Relaxed structures from a DFT study of the reaction O-H* + Si2Cl6 → O-Si(SiCl3)Cl2* + HCl (first ligand exchange; SiCl3 = trichlorosilyl) on chlorinated α-Al2O3(0001), with 5.1 terminal Cl and 5.1 bridging OH per nm²

They can include metastable forms, forms that only their symmetry keeps from distorting, and reference structures, such as a clean host or a free molecule. Many lattices were held, and may come from another functional. Learned potentials proposed many of the starting structures, and made any amorphous part.

A slab (56 Al, 20 Cl, 14 H, 84 O and 2 Si atoms), relaxed in r2SCAN+rVV10 with the first 49 atoms held:
176
Lattice="12.5758 0 0 -6.2879 10.891 0 0 0 32.5" pbc="T T F"
Cl 7.958 1.451 6
Cl 3.473 2.996 6
Cl -1.035 4.543 6
Cl 7.07 6.114 6
Cl 2.557 7.667 6
Cl -1.926 9.218 6
Cl 6.163 10.778 6.001
H 1.761 1.189 7.833
H 9.84 2.75 7.829
H 5.354 4.301 7.833
H 0.86 5.86 7.831
H -3.632 7.416 7.831
H 4.453 8.972 7.831
H -0.038 10.528 7.832
Al 7.937 1.525 8.087
Al 3.446 3.079 8.087
Al -1.046 4.635 8.087
Al 7.04 6.192 8.087
Al 2.547 7.748 8.087
Al -1.944 9.303 8.087
Al 6.141 10.86 8.087
O 1.212 1.088 8.631
O 9.296 2.645 8.631
O 4.805 4.2 8.631
O 0.312 5.756 8.629
O -4.177 7.312 8.631
O 3.905 8.868 8.629
O -0.585 10.424 8.63
O 10.987 0.624 8.8
O 3.785 1.535 8.829
O 6.496 2.179 8.801
O -0.706 3.09 8.828
O 2.005 3.735 8.8
O 7.377 4.646 8.828
O -2.487 5.291 8.801
O 2.886 6.202 8.827
O 5.598 6.847 8.8
O -1.605 7.758 8.828
O 1.106 8.403 8.801
O 6.479 9.314 8.828
O -3.385 9.959 8.801
O 1.988 10.87 8.827
Al 5.338 1.126 9.641
Al 0.847 2.682 9.64
Al 8.931 4.238 9.641
Al 4.44 5.794 9.639
Al -0.051 7.349 9.64
Al -4.543 8.906 9.641
Al 3.542 10.462 9.64
Al 2.739 0.52 9.985
Al 10.819 2.07 9.978
Al 6.325 3.632 9.983
Al 1.842 5.19 9.986
Al -2.66 6.748 9.981
Al 5.427 8.298 9.986
Al 0.937 9.855 9.989
O 4.313 0.073 10.885
O 6.742 0.539 10.908
O 9.61 0.957 10.911
O -0.176 1.629 10.863
O 2.26 2.109 10.908
O 5.12 2.519 10.911
O 7.899 3.195 10.868
O 10.338 3.664 10.898
O 0.631 4.084 10.916
O 3.406 4.751 10.881
O 5.842 5.213 10.904
O 8.713 5.636 10.926
O -1.079 6.31 10.878
O 1.355 6.767 10.931
O 4.212 7.182 10.925
O 7.006 7.859 10.871
O -3.126 8.323 10.922
O -0.27 8.736 10.941
O 2.507 9.41 10.88
O 4.946 9.879 10.904
O -4.756 10.299 10.919
Al 12.559 -0.001 11.73
Al 8.069 1.557 11.728
Al 3.595 3.121 11.734
Al -0.914 4.678 11.679
Al 7.155 6.225 11.738
Al 2.683 7.787 11.752
Al -1.804 9.342 11.759
Al 5.416 1.019 12.249
Al 0.944 2.575 12.227
Al 8.992 4.138 12.237
Al -4.475 8.826 12.229
Al 3.602 10.36 12.241
Al 4.497 5.699 12.252
Al 0.029 7.255 12.271
O 3.87 1.625 13.032
O 6.726 2.039 13.045
O 9.164 2.49 13.027
O -0.623 3.134 12.991
O 7.473 4.758 13.049
O 6.568 9.41 13.035
O 8.352 0.068 13.054
O 11.229 0.483 13.056
O 1.092 0.948 13.082
O 2.23 3.615 13.076
O 4.683 4.067 13.087
O -2.225 5.182 13.052
O 2.951 6.289 13.098
O 5.829 6.71 13.055
O 8.25 7.191 13.091
O -1.506 7.83 13.108
O 1.341 8.265 13.107
O 3.785 8.722 13.082
O -3.13 9.808 13.072
O -0.696 10.271 13.139
O 0.173 5.622 13.153
Al 10.7 2.047 13.944
Al -2.796 6.769 13.922
Al 2.678 0.515 13.973
Al 6.278 3.622 14.011
Al 5.362 8.283 13.98
Al 1.75 5.197 14.077
Al 0.891 9.857 14.059
Al -0.832 4.438 14.21
Al 8.122 1.493 14.324
Al 3.65 3.029 14.311
Al -6.204 10.808 14.329
Al 7.274 6.103 14.363
Al 2.748 7.698 14.353
Al -1.702 9.234 14.396
O 10.508 3.528 15.036
O 9.687 1.068 15.103
O 2.478 1.97 15.124
O 5.19 2.622 15.12
O 5.222 9.736 15.145
O -4.641 10.377 15.116
O 6.984 0.433 15.205
O 7.8 3.094 15.22
O 0.643 4.176 15.176
O 6.075 5.09 15.164
O 8.896 5.734 15.163
O 4.304 7.278 15.157
O -2.869 8.163 15.213
O 1.557 6.669 15.271
O 6.891 7.704 15.317
O -0.171 8.819 15.259
O 2.453 9.339 15.31
O -0.279 1.489 15.411
O 3.261 4.606 15.365
O -2.079 10.852 15.379
Al 5.556 1.124 15.919
Al 1.069 2.625 15.912
Al 4.641 5.731 15.898
Al -4.347 8.836 15.875
Al 3.812 10.45 15.852
H 7.331 3.085 16.092
Al 9.231 4.222 16.07
H 6.357 7.62 16.13
H -2.676 10.796 16.147
H 11.75 1.333 16.211
H 2.829 4.393 16.219
H 2.065 9.163 16.224
Al 0.465 7.569 16.31
H -1 5.744 17.384
O -0.772 6.792 17.405
Cl -1.559 4.146 17.662
Cl 7.855 4.15 17.774
Cl 1.59 2.771 17.936
Cl 1.694 8.389 17.896
Cl -4.768 9.032 17.915
Cl 4.167 10.861 17.882
Cl 5.466 1.429 17.982
Cl 4.567 5.809 17.982
Cl -1.432 9.356 18.748
Si -1.237 7.361 18.972
Cl -3.023 6.559 19.427
Cl 1.653 5.487 20.043
Si 0.269 6.807 20.7
Cl 1.152 8.491 21.406
Cl -0.809 5.96 22.196

A slab (56 Al, 20 Cl, 14 H, 84 O and 2 Si atoms), relaxed in r2SCAN+rVV10 with the first 49 atoms held:
176
Lattice="12.5758 0 0 -6.2879 10.891 0 0 0 32.5" pbc="T T F"
Cl 7.958 1.451 6
Cl 3.473 2.996 6
Cl -1.035 4.543 6
Cl 7.07 6.114 6
Cl 2.557 7.667 6
Cl -1.926 9.218 6
Cl 6.163 10.778 6.001
H 1.761 1.189 7.833
H 9.84 2.75 7.829
H 5.354 4.301 7.833
H 0.86 5.86 7.831
H -3.632 7.416 7.831
H 4.453 8.972 7.831
H -0.038 10.528 7.832
Al 7.937 1.525 8.087
Al 3.446 3.079 8.087
Al -1.046 4.635 8.087
Al 7.04 6.192 8.087
Al 2.547 7.748 8.087
Al -1.944 9.303 8.087
Al 6.141 10.86 8.087
O 1.212 1.088 8.631
O 9.296 2.645 8.631
O 4.805 4.2 8.631
O 0.312 5.756 8.629
O -4.177 7.312 8.631
O 3.905 8.868 8.629
O -0.585 10.424 8.63
O 10.987 0.624 8.8
O 3.785 1.535 8.829
O 6.496 2.179 8.801
O -0.706 3.09 8.828
O 2.005 3.735 8.8
O 7.377 4.646 8.828
O -2.487 5.291 8.801
O 2.886 6.202 8.827
O 5.598 6.847 8.8
O -1.605 7.758 8.828
O 1.106 8.403 8.801
O 6.479 9.314 8.828
O -3.385 9.959 8.801
O 1.988 10.87 8.827
Al 5.338 1.126 9.641
Al 0.847 2.682 9.64
Al 8.931 4.238 9.641
Al 4.44 5.794 9.639
Al -0.051 7.349 9.64
Al -4.543 8.906 9.641
Al 3.542 10.462 9.64
Al 2.739 0.519 9.984
Al 10.82 2.073 9.981
Al 6.324 3.631 9.98
Al 1.84 5.189 9.986
Al -2.658 6.748 9.982
Al 5.426 8.3 9.983
Al 0.937 9.852 9.987
O 4.313 0.072 10.88
O 6.744 0.537 10.903
O 9.612 0.965 10.916
O -0.18 1.636 10.872
O 2.256 2.107 10.906
O 5.121 2.519 10.908
O 7.905 3.194 10.869
O 10.342 3.669 10.914
O 0.627 4.08 10.927
O 3.407 4.747 10.876
O 5.843 5.213 10.901
O 8.717 5.634 10.93
O -1.085 6.306 10.888
O 1.351 6.763 10.924
O 4.214 7.184 10.919
O 7.003 7.859 10.869
O -3.13 8.322 10.918
O -0.274 8.734 10.938
O 2.511 9.413 10.875
O 4.947 9.885 10.906
O -4.759 10.3 10.918
Al 12.561 0.004 11.736
Al 8.069 1.556 11.721
Al 3.592 3.114 11.728
Al -0.911 4.681 11.707
Al 7.156 6.226 11.727
Al 2.681 7.786 11.745
Al -1.807 9.34 11.758
Al 5.417 1.009 12.243
Al 0.935 2.58 12.234
Al 8.992 4.144 12.236
Al 4.496 5.697 12.242
Al -4.479 8.826 12.227
Al 3.609 10.362 12.242
Al 0.025 7.256 12.272
O 8.358 0.068 13.048
O 3.873 1.62 13.021
O 6.734 2.034 13.03
O -0.628 3.144 13.039
O 7.462 4.752 13.041
O 6.563 9.412 13.034
O 11.228 0.494 13.069
O 1.089 0.95 13.082
O 9.181 2.516 13.067
O 2.234 3.613 13.071
O 4.683 4.063 13.08
O -2.235 5.17 13.107
O 2.962 6.288 13.075
O 5.825 6.707 13.053
O 8.24 7.187 13.082
O -1.522 7.819 13.105
O 1.348 8.266 13.081
O 3.79 8.723 13.076
O -3.134 9.804 13.063
O -0.7 10.266 13.127
O 0.172 5.618 13.151
Al -2.818 6.774 13.945
Al 2.681 0.502 13.964
Al 10.72 2.055 13.986
Al 6.259 3.616 13.99
Al 5.358 8.293 13.983
Al 1.769 5.196 14.067
Al 0.887 9.839 14.058
Al 8.125 1.468 14.299
Al 3.654 3.02 14.305
Al -0.811 4.47 14.261
Al 7.223 6.121 14.334
Al 2.756 7.698 14.341
Al -6.206 10.809 14.334
Al -1.704 9.216 14.397
O 9.683 1.083 15.118
O 2.49 1.949 15.105
O 5.195 2.6 15.11
O 5.205 9.749 15.144
O -4.643 10.376 15.106
O 6.986 0.429 15.19
O 7.753 3.086 15.187
O -1.985 3.561 15.198
O 0.675 4.167 15.18
O 6.075 5.076 15.171
O 8.821 5.729 15.159
O 1.585 6.651 15.213
O 4.308 7.273 15.151
O -2.905 8.166 15.208
O -0.161 8.8 15.208
O 6.871 7.712 15.307
O 2.444 9.325 15.308
O -0.263 1.491 15.447
O 3.28 4.59 15.365
O -2.079 10.833 15.367
Al 5.55 1.095 15.913
Al 1.109 2.624 15.902
Al 9.119 4.17 15.898
Al 4.637 5.728 15.901
Al -4.374 8.847 15.898
Al 3.785 10.444 15.863
H 7.323 2.961 16.064
H 6.325 7.644 16.115
H 11.772 1.312 16.248
H 2.841 4.361 16.217
Al 0.407 7.47 16.229
H 2.047 9.1 16.217
H -2.646 10.742 16.154
O -0.858 6.557 17.001
Cl 8.505 3.545 17.827
Cl 1.625 8.282 17.844
Cl 1.853 2.901 17.858
Cl -4.99 9.127 17.884
Cl 4.11 10.822 17.895
Cl 5.514 1.385 17.978
Cl 4.664 5.792 17.985
Cl -1.621 9.141 18.32
Si -1.435 7.084 18.432
Cl -3.306 6.403 18.783
Cl -1.231 3.38 19.073
H 0.002 3.439 19.428
Cl 1.481 5.566 20.126
Si -0.191 6.705 20.417
Cl 0.384 8.485 21.213
Cl -1.376 5.78 21.786

A slab (56 Al, 20 Cl, 14 H, 84 O and 2 Si atoms), relaxed in r2SCAN+rVV10 with the first 49 atoms held:
176
Lattice="12.5758 0 0 -6.2879 10.891 0 0 0 32.5" pbc="T T F"
Cl 7.958 1.451 6
Cl 3.473 2.996 6
Cl -1.035 4.543 6
Cl 7.07 6.114 6
Cl 2.557 7.667 6
Cl -1.926 9.218 6
Cl 6.163 10.778 6.001
H 1.761 1.189 7.833
H 9.84 2.75 7.829
H 5.354 4.301 7.833
H 0.86 5.86 7.831
H -3.632 7.416 7.831
H 4.453 8.972 7.831
H -0.038 10.528 7.832
Al 7.937 1.525 8.087
Al 3.446 3.079 8.087
Al -1.046 4.635 8.087
Al 7.04 6.192 8.087
Al 2.547 7.748 8.087
Al -1.944 9.303 8.087
Al 6.141 10.86 8.087
O 1.212 1.088 8.631
O 9.296 2.645 8.631
O 4.805 4.2 8.631
O 0.312 5.756 8.629
O -4.177 7.312 8.631
O 3.905 8.868 8.629
O -0.585 10.424 8.63
O 10.987 0.624 8.8
O 3.785 1.535 8.829
O 6.496 2.179 8.801
O -0.706 3.09 8.828
O 2.005 3.735 8.8
O 7.377 4.646 8.828
O -2.487 5.291 8.801
O 2.886 6.202 8.827
O 5.598 6.847 8.8
O -1.605 7.758 8.828
O 1.106 8.403 8.801
O 6.479 9.314 8.828
O -3.385 9.959 8.801
O 1.988 10.87 8.827
Al 5.338 1.126 9.641
Al 0.847 2.682 9.64
Al 8.931 4.238 9.641
Al 4.44 5.794 9.639
Al -0.051 7.349 9.64
Al -4.543 8.906 9.641
Al 3.542 10.462 9.64
Al 2.734 0.52 9.984
Al 10.819 2.076 9.983
Al 6.327 3.632 9.985
Al 1.836 5.188 9.984
Al -2.656 6.744 9.984
Al 5.429 8.299 9.984
Al 0.937 9.856 9.984
O 4.309 0.079 10.877
O 6.745 0.547 10.91
O 9.61 0.964 10.921
O -0.183 1.635 10.878
O 2.254 2.103 10.91
O 5.118 2.519 10.922
O 7.902 3.191 10.878
O 10.338 3.658 10.91
O 0.628 4.075 10.922
O 3.41 4.747 10.877
O 5.846 5.214 10.91
O 8.711 5.631 10.922
O -1.081 6.302 10.877
O 1.355 6.77 10.909
O 4.219 7.187 10.921
O 7.003 7.858 10.877
O -3.136 8.326 10.909
O -0.271 8.743 10.922
O 2.512 9.415 10.877
O 4.948 9.882 10.909
O -4.763 10.299 10.921
Al 12.562 0.004 11.734
Al 8.071 1.56 11.735
Al 3.579 3.115 11.736
Al -0.912 4.671 11.735
Al 7.172 6.227 11.735
Al 2.68 7.783 11.735
Al -1.811 9.339 11.734
Al 5.407 1.031 12.24
Al 0.916 2.586 12.24
Al 9 4.142 12.24
Al 4.508 5.698 12.239
Al 0.017 7.253 12.24
Al -4.475 8.81 12.239
Al 3.61 10.365 12.239
O 8.358 0.07 13.054
O 11.224 0.489 13.064
O 1.086 0.954 13.098
O 3.867 1.626 13.053
O 6.733 2.044 13.066
O 9.17 2.51 13.098
O -0.624 3.182 13.053
O 2.242 3.6 13.066
O 4.679 4.066 13.098
O 7.46 4.738 13.053
O -2.25 5.157 13.065
O 0.187 5.622 13.099
O 2.968 6.292 13.054
O 5.834 6.712 13.065
O 8.271 7.178 13.098
O -1.523 7.848 13.053
O 1.343 8.267 13.065
O 3.78 8.733 13.098
O 6.561 9.405 13.052
O -3.149 9.823 13.063
O -0.711 10.289 13.098
Al 2.66 0.512 13.996
Al 10.743 2.069 13.995
Al 6.252 3.626 13.995
Al 1.76 5.18 13.997
Al -2.732 6.737 13.996
Al 5.353 8.292 13.995
Al 0.862 9.849 13.996
Al 8.139 1.465 14.331
Al 3.648 3.021 14.331
Al -0.844 4.577 14.332
Al 7.24 6.133 14.33
Al 2.749 7.687 14.331
Al -1.742 9.243 14.329
Al -6.233 10.799 14.33
O 9.692 1.05 15.148
O 5.202 2.608 15.149
O 0.708 4.161 15.15
O 8.793 5.719 15.149
O -0.191 8.831 15.149
O 6.981 0.413 15.178
O 2.491 1.968 15.177
O -2.001 3.523 15.175
O 6.084 5.079 15.176
O 1.591 6.635 15.177
O 4.302 7.274 15.151
O -2.899 8.191 15.177
O 5.186 9.746 15.175
O -4.681 10.386 15.15
O 6.874 7.724 15.348
O 2.381 9.279 15.349
O -2.112 10.835 15.34
O -0.311 1.499 15.35
O 7.774 3.057 15.35
O 3.282 4.611 15.351
O -1.209 6.167 15.355
Al 5.534 1.06 15.887
Al 1.047 2.618 15.893
Al 9.134 4.176 15.892
Al 4.641 5.73 15.893
Al 0.149 7.288 15.894
Al -4.343 8.841 15.893
Al 3.742 10.396 15.889
H 11.715 1.391 16.148
H 7.222 2.953 16.147
H 6.326 7.618 16.148
H -2.653 10.729 16.144
H 2.739 4.499 16.153
H -1.758 6.057 16.153
H 1.836 9.172 16.15
Cl 5.475 1.121 17.971
Cl 1.041 2.704 17.98
Cl 9.142 4.266 17.977
Cl 4.636 5.802 17.98
Cl 0.147 7.383 17.98
Cl -4.362 8.913 17.979
Cl 3.736 10.473 17.973
Cl 11.007 2.061 20.549
Cl 1.271 10.505 20.703
Cl 6.997 2.894 20.805
Si 7.753 1.302 21.82
Si 9.999 1.704 22.278
Cl 10.799 0.086 23.211
Cl 10.136 3.335 23.485
Cl 6.746 1.069 23.57

A slab (56 Al, 20 Cl, 14 H, 84 O and 2 Si atoms), relaxed in r2SCAN+rVV10 with the first 49 atoms held:
176
Lattice="12.5758 0 0 -6.2879 10.891 0 0 0 32.5" pbc="T T F"
Cl 7.958 1.451 6
Cl 3.473 2.996 6
Cl -1.035 4.543 6
Cl 7.07 6.114 6
Cl 2.557 7.667 6
Cl -1.926 9.218 6
Cl 6.163 10.778 6.001
H 1.761 1.189 7.833
H 9.84 2.75 7.829
H 5.354 4.301 7.833
H 0.86 5.86 7.831
H -3.632 7.416 7.831
H 4.453 8.972 7.831
H -0.038 10.528 7.832
Al 7.937 1.525 8.087
Al 3.446 3.079 8.087
Al -1.046 4.635 8.087
Al 7.04 6.192 8.087
Al 2.547 7.748 8.087
Al -1.944 9.303 8.087
Al 6.141 10.86 8.087
O 1.212 1.088 8.631
O 9.296 2.645 8.631
O 4.805 4.2 8.631
O 0.312 5.756 8.629
O -4.177 7.312 8.631
O 3.905 8.868 8.629
O -0.585 10.424 8.63
O 10.987 0.624 8.8
O 3.785 1.535 8.829
O 6.496 2.179 8.801
O -0.706 3.09 8.828
O 2.005 3.735 8.8
O 7.377 4.646 8.828
O -2.487 5.291 8.801
O 2.886 6.202 8.827
O 5.598 6.847 8.8
O -1.605 7.758 8.828
O 1.106 8.403 8.801
O 6.479 9.314 8.828
O -3.385 9.959 8.801
O 1.988 10.87 8.827
Al 5.338 1.126 9.641
Al 0.847 2.682 9.64
Al 8.931 4.238 9.641
Al 4.44 5.794 9.639
Al -0.051 7.349 9.64
Al -4.543 8.906 9.641
Al 3.542 10.462 9.64
Al 2.734 0.52 9.985
Al 10.819 2.076 9.983
Al 6.327 3.632 9.985
Al 1.836 5.188 9.984
Al -2.656 6.744 9.984
Al 5.429 8.3 9.984
Al 0.937 9.856 9.984
O 4.309 0.079 10.878
O 6.745 0.547 10.91
O 9.61 0.964 10.922
O -0.183 1.635 10.878
O 2.254 2.102 10.91
O 5.119 2.52 10.922
O 7.901 3.191 10.878
O 10.338 3.658 10.91
O 0.628 4.075 10.922
O 3.41 4.747 10.877
O 5.846 5.214 10.909
O 8.711 5.631 10.921
O -1.081 6.303 10.877
O 1.355 6.77 10.909
O 4.22 7.187 10.921
O 7.003 7.859 10.877
O -3.136 8.326 10.909
O -0.271 8.743 10.922
O 2.511 9.415 10.877
O 4.948 9.882 10.909
O -4.763 10.299 10.922
Al 12.562 0.004 11.736
Al 8.071 1.56 11.736
Al 3.58 3.115 11.735
Al -0.912 4.671 11.735
Al 7.172 6.227 11.734
Al 2.681 7.784 11.735
Al -1.811 9.338 11.735
Al 5.407 1.03 12.24
Al 0.916 2.586 12.24
Al 9 4.142 12.24
Al 4.508 5.698 12.239
Al 0.017 7.253 12.24
Al -4.475 8.81 12.24
Al 3.61 10.366 12.24
O 8.358 0.07 13.055
O 11.224 0.489 13.066
O 1.086 0.954 13.099
O 3.868 1.626 13.053
O 6.733 2.044 13.067
O 9.17 2.51 13.1
O -0.624 3.181 13.054
O 2.241 3.6 13.066
O 4.678 4.067 13.098
O 7.459 4.737 13.052
O -2.25 5.155 13.064
O 0.187 5.621 13.099
O 2.968 6.293 13.053
O 5.833 6.712 13.065
O 8.271 7.178 13.097
O -1.522 7.849 13.053
O 1.342 8.267 13.066
O 3.78 8.734 13.098
O 6.561 9.405 13.054
O -3.149 9.823 13.064
O -0.71 10.289 13.099
Al 2.66 0.513 13.996
Al 10.743 2.069 13.996
Al 6.252 3.626 13.995
Al 1.76 5.181 13.997
Al -2.732 6.737 13.995
Al 5.353 8.293 13.997
Al 0.863 9.848 13.998
Al 8.14 1.465 14.333
Al 3.648 3.021 14.331
Al -0.844 4.575 14.33
Al 7.239 6.133 14.329
Al 2.748 7.688 14.33
Al -1.742 9.243 14.33
Al -6.233 10.8 14.333
O 5.202 2.608 15.149
O 8.791 5.72 15.145
O 4.3 7.275 15.149
O 6.982 0.413 15.179
O 9.692 1.051 15.151
O 2.492 1.968 15.176
O -2.001 3.523 15.177
O 0.709 4.162 15.152
O 6.083 5.08 15.176
O 1.592 6.635 15.177
O -2.9 8.191 15.176
O -0.19 8.83 15.153
O 5.185 9.748 15.179
O -4.681 10.386 15.152
O -1.214 6.166 15.345
O 6.872 7.724 15.348
O 2.381 9.28 15.348
O -2.111 10.835 15.342
O -0.31 1.501 15.353
O 7.775 3.057 15.354
O 3.282 4.612 15.352
Al 5.535 1.062 15.889
Al 1.05 2.618 15.896
Al 9.133 4.179 15.89
Al 4.641 5.733 15.893
Al 0.146 7.282 15.89
Al -4.343 8.84 15.893
Al 3.741 10.397 15.895
H 11.715 1.394 16.15
H -1.754 6.056 16.15
H 6.328 7.615 16.15
H 1.835 9.174 16.148
H -2.655 10.729 16.144
H 7.223 2.952 16.15
H 2.736 4.502 16.152
Cl 5.486 1.13 17.973
Cl 1.06 2.699 17.982
Cl 9.145 4.302 17.973
Cl 4.639 5.823 17.978
Cl 0.113 7.326 17.976
Cl -4.361 8.908 17.979
Cl 3.716 10.473 17.98
Cl 8.155 1.967 20.483
Cl 0.899 9.68 20.529
Cl 4.08 1.392 21.355
Si 7.515 0.443 21.666
Si 5.536 1.052 22.732
Cl 8.93 0.036 23.067
Cl 5.856 2.742 23.815
Cl -1.328 10.435 23.966

A slab (56 Al, 20 Cl, 14 H, 84 O and 2 Si atoms), relaxed in r2SCAN+rVV10 with the first 49 atoms held:
176
Lattice="12.5758 0 0 -6.2879 10.891 0 0 0 32.5" pbc="T T F"
Cl 7.958 1.451 6
Cl 3.473 2.996 6
Cl -1.035 4.543 6
Cl 7.07 6.114 6
Cl 2.557 7.667 6
Cl -1.926 9.218 6
Cl 6.163 10.778 6.001
H 1.761 1.189 7.833
H 9.84 2.75 7.829
H 5.354 4.301 7.833
H 0.86 5.86 7.831
H -3.632 7.416 7.831
H 4.453 8.972 7.831
H -0.038 10.528 7.832
Al 7.937 1.525 8.087
Al 3.446 3.079 8.087
Al -1.046 4.635 8.087
Al 7.04 6.192 8.087
Al 2.547 7.748 8.087
Al -1.944 9.303 8.087
Al 6.141 10.86 8.087
O 1.212 1.088 8.631
O 9.296 2.645 8.631
O 4.805 4.2 8.631
O 0.312 5.756 8.629
O -4.177 7.312 8.631
O 3.905 8.868 8.629
O -0.585 10.424 8.63
O 10.987 0.624 8.8
O 3.785 1.535 8.829
O 6.496 2.179 8.801
O -0.706 3.09 8.828
O 2.005 3.735 8.8
O 7.377 4.646 8.828
O -2.487 5.291 8.801
O 2.886 6.202 8.827
O 5.598 6.847 8.8
O -1.605 7.758 8.828
O 1.106 8.403 8.801
O 6.479 9.314 8.828
O -3.385 9.959 8.801
O 1.988 10.87 8.827
Al 5.338 1.126 9.641
Al 0.847 2.682 9.64
Al 8.931 4.238 9.641
Al 4.44 5.794 9.639
Al -0.051 7.349 9.64
Al -4.543 8.906 9.641
Al 3.542 10.462 9.64
Al 2.734 0.52 9.985
Al 10.819 2.076 9.983
Al 6.327 3.632 9.985
Al 1.836 5.187 9.983
Al -2.656 6.744 9.984
Al 5.429 8.299 9.984
Al 0.937 9.856 9.984
O 4.308 0.079 10.877
O 6.745 0.546 10.91
O 9.61 0.964 10.921
O -0.183 1.635 10.877
O 2.253 2.102 10.91
O 5.119 2.52 10.922
O 7.901 3.191 10.878
O 10.338 3.658 10.91
O 0.627 4.076 10.921
O 3.41 4.747 10.877
O 5.847 5.215 10.91
O 8.711 5.631 10.922
O -1.081 6.303 10.878
O 1.356 6.77 10.909
O 4.22 7.187 10.922
O 7.003 7.859 10.878
O -3.136 8.326 10.91
O -0.271 8.743 10.922
O 2.512 9.415 10.877
O 4.948 9.882 10.909
O -4.763 10.299 10.922
Al 12.562 0.004 11.735
Al 8.071 1.559 11.735
Al 3.579 3.116 11.735
Al -0.912 4.671 11.735
Al 7.172 6.227 11.736
Al 2.681 7.783 11.735
Al -1.811 9.339 11.735
Al 5.407 1.031 12.24
Al 0.916 2.586 12.24
Al 9 4.142 12.24
Al 4.508 5.698 12.239
Al 0.017 7.253 12.239
Al -4.475 8.809 12.24
Al 3.611 10.365 12.239
O 8.359 0.07 13.052
O 11.224 0.488 13.065
O 1.086 0.954 13.098
O 3.867 1.626 13.053
O 6.733 2.044 13.066
O 9.171 2.511 13.099
O -0.624 3.181 13.054
O 2.241 3.6 13.065
O 4.679 4.067 13.098
O 7.459 4.737 13.054
O -2.25 5.155 13.065
O 0.188 5.621 13.099
O 2.969 6.294 13.054
O 5.834 6.712 13.067
O 8.271 7.178 13.099
O -1.522 7.849 13.054
O 1.343 8.267 13.066
O 3.78 8.734 13.099
O 6.561 9.405 13.054
O -3.148 9.823 13.065
O -0.711 10.289 13.099
Al 2.659 0.513 13.996
Al 10.744 2.069 13.996
Al 6.252 3.626 13.996
Al 1.761 5.181 13.996
Al -2.731 6.736 13.997
Al 5.353 8.294 13.998
Al 0.864 9.848 13.996
Al 8.141 1.465 14.33
Al 3.647 3.021 14.33
Al -0.844 4.575 14.33
Al 7.24 6.134 14.332
Al 2.75 7.688 14.331
Al -1.742 9.242 14.33
Al -6.234 10.8 14.331
O 9.693 1.051 15.15
O 5.2 2.608 15.148
O 8.792 5.718 15.147
O -4.682 10.387 15.149
O 6.983 0.412 15.175
O 2.492 1.968 15.176
O -2.001 3.523 15.178
O 0.709 4.162 15.153
O 6.083 5.08 15.179
O 1.593 6.636 15.179
O 4.302 7.275 15.151
O -2.9 8.191 15.177
O -0.188 8.83 15.153
O 5.185 9.748 15.179
O -0.312 1.501 15.349
O 3.28 4.613 15.348
O -1.214 6.166 15.341
O 2.382 9.281 15.347
O -2.111 10.834 15.344
O 7.774 3.054 15.353
O 6.876 7.725 15.355
Al 5.536 1.061 15.883
Al 1.05 2.617 15.896
Al 9.132 4.177 15.891
Al 4.64 5.73 15.894
Al 0.145 7.282 15.889
Al -4.34 8.845 15.895
Al 3.741 10.399 15.894
H 11.716 1.394 16.148
H 2.73 4.508 16.147
H -1.75 6.056 16.148
H 1.831 9.179 16.145
H -2.65 10.727 16.15
H 7.229 2.944 16.153
H 6.325 7.618 16.152
Cl 5.499 1.128 17.965
Cl 1.049 2.684 17.982
Cl 9.125 4.279 17.976
Cl 4.622 5.808 17.98
Cl 0.09 7.317 17.975
Cl -4.329 8.946 17.981
Cl 3.717 10.484 17.98
Cl 7.94 1.997 20.507
Cl 1.025 9.623 20.537
Cl 3.791 0.73 21.055
Si 7.332 0.431 21.653
Si 5.2 0.814 22.518
Cl 8.622 0.208 23.209
Cl 5.161 2.65 23.39
Cl -1.482 10.274 23.907
